According to DFT-PBEsol, Sn5GeN8 (Pm) (remark: doubtful: the cell and its end members may not have kept one structure) has a ΔE_mix vs. P63/m Ge₃N₄ and P63/m Sn₃N₄ of 29.02 meV per atom.